First-principles data

HSE06@PBE run on rock-salt CsF, uniaxially strained by -0.8% along [001] finished: calculated lowest direct bandgap = 7.679 eV
DFT-r2SCAN run on BaSrGa2Si2 (Pmm2) finished: calculated VBM–CBM gap = 0.00 eV
DFT-HSE06 run on CaNiAg (Imma) finished: calculated VBM–CBM gap = 0.00 eV
LAK run on Ti4AuCu (P4/mmm), on the lattice of Ti4NiCu finished: near-Fermi-level density of states (DOS, window half-width ≈ 0.2 eV) = 0.474 states/eV per atom
DFT-r2SCAN run on α-SnS (Pnma), +2% uniaxial strain along [001] finished: total energy per atom referenced to zero strain = 0.497 meV atom⁻¹, uniaxial tensile stress (negative in compression) = 0.295 GPa
rMS-RPBEl run on TaNbCr₄C₄N₂ (No. 44) finished: near-Fermi-level density of states (DOS, window half-width ≈ 0.4 eV) = 0.340 states/eV per atom, ΔH_mix relative to NbCr₂C₂N (Amm2) and TaCr₂C₂N (Amm2) = 0.238 meV atom⁻¹
DFT-HSE06 run on MgScGa₂ (No. 123) finished: calculated VBM–CBM gap = 0.00 eV
r2SCAN-L run on Hf₂ZrRh (No. 123) finished: average volume per atom = 19.9 A^3/atom